Calculated properties

We ran r2SCAN+rVV10 on La2ZnAl3 (R-3m) and found that its computed band gap is 0.00 eV. We ran r2SCAN+rVV10 on InSn₈ (No. 46) (no spin) and found that its computed band gap is 0.42 eV. We ran HSE06 on K₃WO₃(PO₄) (No. 156) and found that its computed band gap is 5.00 eV. We ran HSE06 on platinum(II) iodide (No. 62) and found that its computed band gap is 1.72 eV. When LiScRuGe (No. 216) is calculated with r2SCAN, the computed band gap is 0.00 eV. When cesium arsenate (No. 121) is calculated with HSE06, the computed band gap is 4.79 eV. We ran HSE06 on NaAs4O6Cl (C2/m) and found that its computed band gap is 4.63 eV. We ran HSE06 on scheelite zirconium germanate and found that its computed band gap is 5.81 eV.